According to PBE+D3, Bi4O4TeS [P4/mmm, tetragonal] (1 + 1 superlattice) (remark: doubtful: it includes the strain energy of another functional's geometry) has a formation energy per atom of -0.95 eV/atom.
At the PBE+D4 level, a nanosheet of magnesium chloride (MgCl2) (two layers, parallel, Cl over a deeper Cl) shows an electron affinity χ of 2.27 eV.
At the HSE level, a nanosheet of MoSeTe (two layers, turned 180°, Te over Mo) (remark: doubtful) shows an E_vac − E_VBM of 5.92 eV.
According to GGA-PBE, PdRuNi2Ge2Si2 [Pm, monoclinic] (1 + 1 superlattice) has a density of 7.811 g/cc, an average nearest-neighbor distance ⟨dNN⟩ of 2.374 Å, a cell parameter a of 5.650 Å, a length of lattice vector b of 3.172 Å, a cell length c of 6.244 Å and an angle between the a and c axes of the conventional cell of 90.30 °.